DFT results

crystal  space group  functional  mean nearest-neighbour (NN) distance of aluminum for a coordination number of 12 [angstrom]
AlAu12InPd2  No. 65  DFT (PBEsol)  2.828